Computed values

NbNiSi (space group Pnma), (013) surface, no spin by r²SCAN → surface energy 2.59 J/m²
Mg$_{3}$Co$_{2}$Ru (11$\bar{2}$2) (space group P$\bar{3}$m1) by r²SCAN → surface energy 1.22 J/m²
Li4AsN3 (space group Ibca), (001) surface by r²SCAN → surface energy 1.22 J/m²
Sr$_{2}$NiO$_{4}$ (311) (space group Fd$\bar{3}$m) by r²SCAN (remark: perhaps lowered by a distortion) → surface energy 0.35 J/m²
K$_{3}$BiTe$_{3}$ (110) (space group P2$_{1}$3) by r²SCAN+rVV10 → surface energy 0.31 J/m²
Nb2Mn3Be (space group P63/mmc), (20-21) surface by r²SCAN → surface energy 2.36 J/m²
Fe$_{2}$NiGa$_{4}$ (110) (space group I4/mmm) by r²SCAN → surface energy 1.40 J/m²
W$_{4}$H$_{3}$ (211) (space group I$\bar{4}$3d) by r²SCAN (remark: perhaps lowered by a distortion) → surface energy 0.66 J/m²
ScZrTa3Os5 (space group R3m), (10-17) surface by r²SCAN → surface energy 2.46 J/m²
KNa2CdBiO (space group Cmcm), (110) surface by r²SCAN+rVV10 → surface energy 0.39 J/m²
Na$_{3}$VO$_{4}$ (trisodium orthovanadate) (space group P6$_{3}$mc), (21$\bar{3}$0) surface plane by r²SCAN → surface energy 0.41 J/m²
HfTiMnNiSi$_{2}$ (2$\bar{1}$$\bar{1}$2) (space group P31m) by r²SCAN+rVV10 → surface energy 2.28 J/m²
Tl2In2Se3 (space group P21/c), (100) surface by r²SCAN+rVV10 → surface energy 0.50 J/m²
TlAgHg$_{2}$Si$_{2}$O$_{2}$F$_{12}$ (121) (space group P1) by r²SCAN → surface energy 0.39 J/m²
Cu$_{2}$WS$_{7}$ (010) (space group Cm) by r²SCAN+D4 → surface energy 0.65 J/m²
Co$_{2}$Rh$_{3}$ (01$\bar{1}$1) (space group P$\bar{3}$m1) by r²SCAN → surface energy 2.10 J/m²
Bi$_{2}$Mg$_{9}$Te$_{6}$ (20$\bar{1}$) (space group C2) by r²SCAN+rVV10 → surface energy 0.41 J/m²
ordered Ba$_{0.25}$Sr$_{0.75}$AgBi (101) (space group C2/m) by r²SCAN+rVV10 → surface energy 0.74 J/m²
WN (tungsten mononitride) (space group Pnma), (001) surface plane by r²SCAN → surface energy 1.27 J/m²
Sr$_{3}$SiO$_{5}$ (strontium oxyorthosilicate) (space group P4/ncc), (101) surface plane by r²SCAN → surface energy 1.04 J/m²
CsRa$_{4}$B$_{3}$N$_{6}$ (211) (space group Im$\bar{3}$m) by r²SCAN → surface energy 0.49 J/m²
NaMn$_{3}$AlO$_{8}$ (10$\bar{1}$) (space group P2$_{1}$) by r²SCAN → surface energy 0.98 J/m²
CsZr$_{3}$F$_{13}$ (20$\bar{2}$5) (space group R$\bar{3}$m) by r²SCAN+rVV10 → surface energy 0.37 J/m²
Mn$_{2}$CuGa (101) (space group I4/mmm) by r²SCAN → surface energy 1.65 J/m²
Mn$_{3}$CoSi$_{4}$ (01$\bar{1}$2) (space group R3) by r²SCAN → surface energy 1.78 J/m²
Cu5AuSn2 (space group Pmm2), (201) surface by r²SCAN → surface energy 0.86 J/m²
K$_{5}$AgS$_{2}$ (001) (space group I4/mcm) by r²SCAN → surface energy 0.11 J/m²
In8SbAs7 (space group F-43m), (331) surface by r²SCAN+rVV10 → surface energy 0.80 J/m²
ZrTi$_{3}$Cr$_{2}$Mn$_{3}$Fe$_{3}$ (01$\bar{1}$1) (space group P3m1) by r²SCAN → surface energy 2.40 J/m²
β-cristobalite silicon(IV) oxide (100) (space group I$\bar{4}$2d) by r²SCAN → surface energy 1.34 J/m²; vs experimental value: SiO2 (amorphous, fused silica): mean surface energy = 0.3 J/m² (approximate, solid-vapour)
Cs$_{2}$RbAg$_{3}$Bi$_{2}$ (0001) (space group R$\bar{3}$m) by r²SCAN → surface energy 0.14 J/m²
hexagonal dinickel phosphide (10$\bar{1}$1), no spin by r²SCAN → surface energy 1.23 J/m²